| Compound | Space group | Case | Functional | Result |
|---|---|---|---|---|
| SrLaPd4In2 | P-6m2, No. 187 | (10-11) face, In termination above Pd | DFT-r2SCAN | work function φ 3.70 eV |
| wurtzite GaN | P63mc | B on Ga's site next to Fe on Ga's site | DFT-HSE06 | binding energy for Fermi energy at the valence band edge (> 0 is attractive) 0.22 eV; binding energy for Fermi energy at mid-gap (> 0 is attractive) 0.03 eV; binding energy for Fermi energy at the conduction band edge (> 0 is attractive) 0.19 eV; binding energy for neutral defects (> 0 is attractive) 0.03 eV |
| M-type GdTaO4 | - | (11-1) face, O termination above Gd | DFT-r2SCAN | specific surface energy 1.33 J m⁻² |
| LaAuAl | Pnma, No. 62 | (001) face, La termination above AuAl | DFT-r2SCAN | direction-averaged surface stress (tensile positive) 0.3 N/m |